DFT results

| Compound | Space group | System | Method | Remark | Result |
|---|---|---|---|---|---|
| chalcopyrite-type ZnSiP$_2$(110) | - | - | the study of adsorption in HSE06+D4 (starting from r2SCAN's structures) | - | HSE06-D4 adsorption energy of CO -0.46 eV |
| wurtzite BeSe(11-20) | P6$_3$mc, no. 186 | slab: large | the study of adsorption in HSE06+D4 (starting from r2SCAN's structures) | - | HSE06-D4 adsorption energy of CO -0.72 eV |
| orthorhombic silver molybdenum oxide Ag$_2$MoO$_4$(001) | Pnnm, no. 58 | - | the study of adsorption in HSE06+D4 (starting from r2SCAN+rVV10's structures) | - | HSE06-D4 adsorption energy of CO -0.53 eV |
| monoclinic lead titanium oxide Pb$_2$Ti$_3$O$_8$(100) | C2/m, no. 12 | - | the study of adsorption in HSE06+D4 (starting from r2SCAN+rVV10's structures) | - | HSE06-D4 adsorption energy of CO -0.26 eV |
| orthorhombic NaBaAgSiO$_4$(110) | P2$_1$2$_1$2$_1$, no. 19 | - | the study of adsorption in HSE06+D4 (starting from r2SCAN's structures) | - | HSE06-D4 adsorption energy of CO -0.42 eV |
| trigonal strontium beryllium zinc phosphide Sr$_2$BeZn$_3$P$_4$(02-21) | P-3m1, no. 164 | - | the study of adsorption in HSE06+D4 (starting from r2SCAN's structures) | - | HSE06-D4 adsorption energy of CO -0.59 eV |
| HfPtSn | F-43m | (110) surface, slab: large | the study of adsorption in HSE06+D4 (starting from r2SCAN+rVV10's structures) | - | HSE06-D4 adsorption energy of CO -1.78 eV |
| tetragonal silver copper tantalum sulfide AgCu$_2$TaS$_4$(001) | P-42m, no. 111 | slab: large | the study of adsorption in HSE06+D4 (starting from r2SCAN's structures) | - | HSE06-D4 adsorption energy of CO -0.94 eV |
| hexagonal intermetallic CuAg$_5$(11-21) | P-62m, no. 189 | - | the study of adsorption in HSE06+D4 (starting from r2SCAN's structures) | - | HSE06-D4 adsorption energy of CO -0.86 eV |
| BaHfS3 | Pnma | (100) surface, slab: large | the study of adsorption in HSE06+D4 (starting from r2SCAN+rVV10's structures) | - | HSE06-D4 adsorption energy of CO -0.73 eV |
| Be2Ge2AsP3 | Pc | (010) surface, slab: large | the study of adsorption in HSE06+D4 (starting from r2SCAN's structures) | - | HSE06-D4 adsorption energy of CO -0.85 eV |
| Ag3CuAl4Si4S16 | P-4 | (110) surface, slab: large | the study of adsorption in HSE06+D4 (starting from r2SCAN's structures) | on one of two sides that nearly tie | HSE06-D4 adsorption energy of CO -0.81 eV |
| tetragonal nickel manganese oxide NiMn$_4$O$_5$(001) | I4/m, no. 87 | slab: large | the study of adsorption in HSE06+D4 (starting from r2SCAN's structures) | - | HSE06-D4 adsorption energy of CO -0.32 eV |
| monoclinic copper beryllium gallium selenide CuBeGaSe$_3$(010) | Cc, no. 9 | slab: large | the study of adsorption in HSE06+D4 (starting from r2SCAN+rVV10's structures) | - | HSE06-D4 adsorption energy of CO -0.72 eV |
| Na3CuNb2Sb2O12 | P-1 | (001) surface | the study of adsorption in HSE06+D4 (starting from r2SCAN's structures) | - | HSE06-D4 adsorption energy of CO -1.06 eV; HSE06-D4 adsorption energy of H$_2$O -0.51 eV; ΔE$_{ad}$(CO) − ΔE$_{ad}$(H$_2$O) from D4-corrected HSE06 -0.55 eV |